When V_O in a-In-Zn-O (In:Zn = 5:1) (independent structural model 3 with 174 atoms) is calculated with r²SCAN (remark: a learned potential made the glass; not checked against measurements), the site-averaged energy over all O sites above the lowest-energy form found, q = +2, locally relaxed is 1.28 eV and the standard deviation of the energy over all O sites at charge +2, each only locally relaxed is 0.61 eV.
When HF + Al(OH)2(OAlF2(H2O))(H2O) = AlF3(H2O) + Al(OH)3(H2O) (aqueous, left to right) (undissociated species, c = 1 mol/L, pure H2O as implicit solvent only) is calculated with ωB97M-V/C-PCM//B3LYP-D4 (remark: checked against only a few measurements), the ΔG_rxn at 25 °C is -3.6 kJ/mol.
We ran PBE0-D3(BJ)/SMD//B3LYP-D4 on Si–Si bond rupture in aqueous medium with H3PO4 as the etching species (silicon represented by the cluster SiH(SiH3)(OH)–SiH3) (3 additional explicit waters, etchant concentration 1 mol/L, direct mechanism with no adduct formation, alternative to the lowest-energy path located) (remark: this method missed its lab check) and found that its Gibbs free energy barrier at 25 °C (largest rise from the reactants or any preceding minimum) is 107.9 kJ/mol.
We ran r2SCAN+rVV10 on rescaled rev-vdW-DF2 geometries on one boron atom incorporated on the aluminum sublattice of Al3Sc at 4.9 Å below the Al/Sc-terminated (111) face (remark: the same calculation in rev-vdW-DF2 missed its lab check on pure metals) and found that its E_form(B_Al) with respect to BH3(g) − 3/2 H2(g) and solid Al is 1.14 eV.
When interstitial Cl in amorphous In-Ga oxide (In:Ga = 1:2) (charge -1, as a chloride ion, with Cl bonded to Ga at 2.47 Å, In at 2.50 Å) is calculated with r²SCAN (remark: a learned potential made the glass), the highest harmonic vibrational frequency of the defect atoms (host fixed) is 314 cm^-1 and the Bader charge on that Cl atom is -0.65 e.
We ran HSE06 on chlorine substituting for oxygen in amorphous indium zinc oxide with In:Zn = 2:1 (site-averaged value) (remark: a learned potential made the glass; not checked against measurements) and found that its ΔE for filling V_O with ½Cl2 (q = +2 → +1, EF = E_CBM, negative if favorable) is -1.28 eV.
When the reaction Si-C + HF → Si-F + H-C of one molecule with one Si-C bond in amorphous Si42C10O64 cell representing H-free SiOC with 9 at.% C (Si–C 1.89 Å, one bond taken as typical, target Si linked to 2 O and 2 C, outgoing C linked to 4 Si at 84°/103°/112° to the bond) is calculated with transition-state theory on r2SCAN+rVV10 (remark: not checked against measurements; the glass is a bond-switching model; no tunnelling or back reaction), the log₁₀(k0/s⁻¹) at 25 °C, with the zero-point term absorbed into the prefactor k0 is 14.1, the log₁₀ k (k in s⁻¹, from the reactant complex, 400 °C) is -2.2, the log10 of the reaction rate per bond in s⁻¹ at 400 °C, in equilibrium with the gas at 1 bar is -10.3, the log₁₀(k0/s⁻¹) at 400 °C, with the zero-point term absorbed into the prefactor k0 is 13.1, the log₁₀ k (k in s⁻¹, from the reactant complex, 900 °C) is 4.0 and the log10 of the reaction rate per bond in s⁻¹ at 900 °C, in equilibrium with the gas at 1 bar is -3.6.
We ran r²SCAN on an O vacancy that has trapped two H in amorphous In–Ga–Zn oxide of composition In:Ga:Zn = 3:1:1 (site-averaged value) (remark: a learned potential made the glass; not checked against measurements) and found that its ΔE per H for filling the vacancy from H2(g), q = 0 (empty) → 0 (filled), EF = E_CBM (negative = favorable) is 0.20 eV and its ΔE per H for filling the vacancy from H2(g), q = +2 (empty) → 0 (filled), EF = E_CBM (negative = favorable) is 0.53 eV.
We ran r2SCAN+rVV10 on complex of Pt_Mo and a nearby H adatom in unsupported monolayer 2H-MoS2 and found that its stable charge state at midgap Fermi level is 0.00 e.
We ran r2SCAN-D4//ωB97X-D3(BJ) on gaseous AuBr3 (name: gold tribromide) (remark: not checked against measurements) and found that its IE_ad (rearranged cation structure) is 9.25 eV, its EA_vert is 3.89 eV, its adiabatic electron affinity EA_ad is 4.25 eV and its negative-ion vertical detachment energy is 4.39 eV.
We ran ωB97M-V//ωB97X-D3(BJ) on the dissociation of GeF(OH)⁻ into Ge(OH) and F⁻ in the gas phase (remark: not checked against measurements) and found that its dissociation energy at 0 K is 2.69 eV.
When the reaction O-H* + SiH2(NHtBu)2 → O-SiH2(NHtBu)* + tBuNH2 (first ligand exchange) on α-cristobalite SiO2(101) surface with a single-silanol density of 4.9 nm⁻² (in-plane supercell area 1.63 nm²) is calculated with ωB97M-V//r2SCAN+rVV10 with a CCSD(T) cluster correction (remark: r2SCAN+rVV10 missed its lab check on barriers), the ΔE‡ (from the adsorbed state) is 0.41 eV, the saddle-point energy relative to the separated reactants is -0.72 eV, the reverse activation energy from the adsorbed products is 1.01 eV and the Ea,overall incl. desorption (largest energy increase from any state to a later one) is 0.52 eV.